rutile (100) TiO<sub>2</sub>/HfO<sub>2</sub> SL, monoclinic Pc, 2:2 cation planes per period, zero-stress geometry, ideal rutile frame | PBEsol (remark: not checked against measurements; undoped rutile TiO2 comes out much too soft) | average Ti polar off-centering along a: 0.000 Å | mean polar displacement Δ_Ti along b: 0.008 Å | c component of the average Ti polar displacement: 0.224 Å
(La, Ta) co-doped anatase TiO<sub>2</sub> (1 La_Ti + 1 Ta_Ti in 8 f.u.), space group P1, fully optimized lattice, most stable atomic arrangement found, axes referred to ideal anatase with a ≤ b | r2SCAN+rVV10 (remark: not checked against measurements; includes local shifts around the defects) | average Ti polar off-centering along a: 0.026 Å | mean polar displacement Δ_Ti along b: 0.005 Å | c component of the average Ti polar displacement: 0.081 Å
rutile TiO<sub>2</sub> with 1 Ti replaced by Mg and 1 by W in a supercell of 8 formula units, most stable of the configurations tested, unstressed P1 structure, axes as in ideal rutile with a ≤ b | r2SCAN+rVV10 (remark: not checked against measurements; undoped rutile TiO2 comes out much too soft; includes local shifts around the defects) | average Ti polar off-centering along a: 0.014 Å | mean polar displacement Δ_Ti along b: 0.007 Å | c component of the average Ti polar displacement: 0.062 Å
anatase TiO<sub>2</sub> supercell of 16 formula units with 1 Ti replaced by Ba and 1 O vacancy, space group P1, fully optimized lattice, most stable atomic arrangement found, axes referred to ideal anatase with a ≤ b | PBEsol (remark: not checked against measurements; the anatase cell is partly reconstructed; functionals disagree on whether it's polar; includes local shifts around the defects) | average Ti polar off-centering along a: 0.007 Å | mean polar displacement Δ_Ti along b: 0.044 Å | c component of the average Ti polar displacement: 0.044 Å
oxygen-deficient Y-doped rutile TiO<sub>2</sub> (2 Ti-site Y and 1 O vacancy in 8 f.u.), lowest-energy configuration found, (110) film epitaxially strained to RuO<sub>2</sub>, space group Cm, axes of the ideal rutile cell with a ≤ b | r2SCAN+rVV10 (remark: not checked against measurements; the rutile cell is partly reconstructed; for one orientation of the dopants; undoped rutile TiO2 comes out much too soft; includes local shifts around the defects) | average Ti polar off-centering along a: 0.098 Å | mean polar displacement Δ_Ti along b: 0.036 Å | c component of the average Ti polar displacement: 0.000 Å
rutile TiO2 with 1 Al for Ti and 1 F for O in 8 formula units, lowest arrangement found, (110) film at -2% biaxial strain, space group Cm, the ideal rutile cell's axes a ≤ b | LDA (remark: not checked against measurements; undoped rutile TiO2 comes out much too soft; includes local shifts around the defects) | average Ti polar off-centering along a: 0.024 Å | mean polar displacement Δ_Ti along b: 0.024 Å | c component of the average Ti polar displacement: 0.053 Å
anatase-phase TiO<sub>2</sub> with 1 Ti replaced by Ta and 1 O replaced by N in a cell of 16 formula units, lowest-energy configuration found, zero stress, space group Pm, axes of the ideal anatase cell with a ≤ b | r2SCAN+rVV10 (remark: not checked against measurements; includes local shifts around the defects) | average Ti polar off-centering along a: 0.000 Å | mean polar displacement Δ_Ti along b: 0.001 Å | c component of the average Ti polar displacement: 0.013 Å | point-charge polarization with formal ionic charges: 2.1 μC/cm²
Sn-doped rutile TiO<sub>2</sub> (2 Sn replacing Ti in 8 formula units), single SQS, zero stress, space group P1, ideal rutile axes with a ≤ b | r2SCAN+rVV10 (remark: not checked against measurements; functionals disagree on how polar it is; undoped rutile TiO2 comes out much too soft; includes local shifts around the defects) | average Ti polar off-centering along a: 0.005 Å | mean polar displacement Δ_Ti along b: 0.047 Å | c component of the average Ti polar displacement: 0.009 Å
perovskite-type SrTiO<sub>3</sub> in which tin replaces 5 of the titanium atoms in 8 formula units, single quasirandom supercell with P1 symmetry at zero stress, pseudocubic axes a, b, c from shortest to longest | PBEsol (remark: not checked against measurements; omits the quantum motion that keeps real SrTiO3 non-polar; includes local shifts around the defects) | average Ti polar off-centering along a: 0.068 Å | mean polar displacement Δ_Ti along b: 0.065 Å | c component of the average Ti polar displacement: 0.000 Å
oxygen-deficient Al-doped rutile TiO<sub>2</sub> (2 Ti-site Al and 1 O vacancy in 16 f.u.), most stable configuration found, (110)-oriented film at 50% of the strain needed to lattice-match IrO<sub>2</sub>, Cm symmetry, axes of the ideal rutile cell (a ≤ b) | r2SCAN+rVV10 (remark: not checked against measurements; the rutile cell can't hold a distortion that may lower it; for one orientation of the dopants; undoped rutile TiO2 comes out much too soft; includes local shifts around the defects) | average Ti polar off-centering along a: 0.039 Å | mean polar displacement Δ_Ti along b: 0.039 Å | c component of the average Ti polar displacement: 0.078 Å
CaTiO<sub>3</sub>-based perovskite alloy with 3 Y on the Ca sublattice and 3 Al on the Ti sublattice per 8 formula units, single quasirandom supercell with P1 symmetry at zero stress, pseudocubic axes a, b, c from shortest to longest | LDA (remark: not checked against measurements; the perovskite cell's tilts and polarity may come from its cation order; includes local shifts around the defects) | average Ti polar off-centering along a: 0.003 Å | mean polar displacement Δ_Ti along b: 0.006 Å | c component of the average Ti polar displacement: 0.016 Å
Sc/Ta-substituted SrTiO<sub>3</sub> in the perovskite structure (1 Ti-site Sc and 1 Ti-site Ta per 8 f.u.), lowest-energy config. found, stress = 0, SG P1, pseudocubic a ≤ b ≤ c | r2SCAN+rVV10 (remark: not checked against measurements; functionals give different space groups; omits the quantum motion that keeps real SrTiO3 non-polar; includes local shifts around the defects) | average Ti polar off-centering along a: 0.025 Å | mean polar displacement Δ_Ti along b: 0.021 Å | c component of the average Ti polar displacement: 0.088 Å
Y/Ta-substituted SrTiO<sub>3</sub> in the perovskite structure (1 Ti-site Y and 1 Ti-site Ta per 4 f.u.), lowest-energy config. found, stress = 0, SG P1, pseudocubic a ≤ b ≤ c | r2SCAN+rVV10 (remark: not checked against measurements; omits the quantum motion that keeps real SrTiO3 non-polar; includes local shifts around the defects) | average Ti polar off-centering along a: 0.037 Å | mean polar displacement Δ_Ti along b: 0.129 Å | c component of the average Ti polar displacement: 0.137 Å
oxygen-deficient La-doped rutile TiO<sub>2</sub> (2 Ti-site La and 1 O vacancy in 8 f.u.), lowest-energy configuration found, (001) film under -2% biaxial strain, space group P1, ideal rutile axes with a ≤ b | PBEsol (remark: not checked against measurements; the rutile cell is partly reconstructed; undoped rutile TiO2 comes out much too soft; includes local shifts around the defects) | average Ti polar off-centering along a: 0.032 Å | mean polar displacement Δ_Ti along b: 0.014 Å | c component of the average Ti polar displacement: 0.054 Å | point-charge polarization with formal ionic charges: 8.9 μC/cm²
rutile-type TiO<sub>2</sub> with 2 substitutional Y on the Ti sublattice and 2 interstitial H per 8-formula-unit cell, lowest arrangement found, stress-free, space group Ima2, the ideal rutile cell's axes a ≤ b | r2SCAN+rVV10 (remark: not checked against measurements; undoped rutile TiO2 comes out much too soft; includes local shifts around the defects) | average Ti polar off-centering along a: 0.028 Å | mean polar displacement Δ_Ti along b: 0.028 Å | c component of the average Ti polar displacement: 0.000 Å | point-charge polarization with formal ionic charges: 4.9 μC/cm²
Si-doped rutile TiO<sub>2</sub> (1 Si replacing Ti in 8 formula units), pseudomorphic (110) layer on SnO<sub>2</sub>, SG P1, ideal rutile axes a ≤ b | PBEsol (remark: not checked against measurements; for one orientation of the dopants; undoped rutile TiO2 comes out much too soft; includes local shifts around the defects) | average Ti polar off-centering along a: 0.010 Å | mean polar displacement Δ_Ti along b: 0.040 Å | c component of the average Ti polar displacement: 0.089 Å
perovskite-type CaTiO<sub>3</sub> in which zirconium replaces 2 of the titanium atoms in 8 formula units, single quasirandom supercell with P21 symmetry at zero stress, pseudocubic axes a, b, c from shortest to longest | r2SCAN+rVV10 (remark: not checked against measurements; functionals give different space groups; includes local shifts around the defects) | average Ti polar off-centering along a: 0.000 Å | mean polar displacement Δ_Ti along b: 0.000 Å | c component of the average Ti polar displacement: 0.006 Å | point-charge polarization with formal ionic charges: 0.2 μC/cm²
perovskite SrTiO3 with 1 Ga for Ti and 1 Nb for Ti in 8 formula units, lowest arrangement found, stress-free, space group P1, pseudocubic axes a ≤ b ≤ c | r2SCAN+rVV10 (remark: not checked against measurements; omits the quantum motion that keeps real SrTiO3 non-polar; includes local shifts around the defects) | average Ti polar off-centering along a: 0.034 Å | mean polar displacement Δ_Ti along b: 0.032 Å | c component of the average Ti polar displacement: 0.013 Å
rutile TiO2, (111) film at -3% biaxial strain, space group Cm, the ideal rutile cell's axes a ≤ b | LDA (remark: not checked against measurements; functionals disagree on how polar it is; undoped rutile TiO2 comes out much too soft) | average Ti polar off-centering along a: 0.013 Å | mean polar displacement Δ_Ti along b: 0.013 Å | c component of the average Ti polar displacement: 0.009 Å
anatase TiO<sub>2</sub> with 1 Ti replaced by Zr in a supercell of 8 formula units, (101) film at +2% biaxial strain, space group P1, the ideal anatase cell's axes | LDA (remark: not checked against measurements; includes local shifts around the defects) | average Ti polar off-centering along a: 0.006 Å | mean polar displacement Δ_Ti along b: 0.007 Å | c component of the average Ti polar displacement: 0.002 Å
anatase polymorph of TiO<sub>2</sub> doped substitutionally with 1 Er (for Ti) and interstitially with 1 H per 8 formula units, lowest in energy of the configurations sampled, Cm structure relaxed to zero stress, undistorted anatase axes a ≤ b | r2SCAN+rVV10 (remark: not checked against measurements; functionals disagree on whether it's polar; includes local shifts around the defects) | average Ti polar off-centering along a: 0.000 Å | mean polar displacement Δ_Ti along b: 0.042 Å | c component of the average Ti polar displacement: 0.035 Å
perovskite BaTiO<sub>3</sub> with 2 substitutional Ta_Ti and 1 V_Ba in 8 formula units, most stable configuration found, fully relaxed, monoclinic Cm, pseudocubic a ≤ b ≤ c | PBEsol (remark: not checked against measurements; includes local shifts around the defects) | average Ti polar off-centering along a: 0.075 Å | mean polar displacement Δ_Ti along b: 0.075 Å | c component of the average Ti polar displacement: 0.124 Å
CaTiO<sub>3</sub> with the perovskite structure, (001) film, -3% epitaxial strain, Pm phase, pseudocubic setting a ≤ b | LDA (remark: not checked against measurements) | average Ti polar off-centering along a: 0.001 Å | mean polar displacement Δ_Ti along b: 0.000 Å | c component of the average Ti polar displacement: 0.108 Å
anatase polymorph of TiO<sub>2</sub> doped substitutionally with 1 N (for O) and interstitially with 1 H per 16 formula units, lowest-energy configuration found, zero stress, space group Pm, axes of the ideal anatase cell with a ≤ b | r2SCAN+rVV10 (remark: not checked against measurements; includes local shifts around the defects) | average Ti polar off-centering along a: 0.014 Å | mean polar displacement Δ_Ti along b: 0.000 Å | c component of the average Ti polar displacement: 0.002 Å | point-charge polarization with formal ionic charges: 2.5 μC/cm²